DFT results

[DD-PBE0] CdPb2Se4Sn (R3m), -0.8% uniaxial strain along [0001]: computed smallest valence-to-conduction band gap at the same k-point = 0.448 eV
[DD-r2SCANH] CaO3Pd (Cmcm): computed energy band gap = 2.03 eV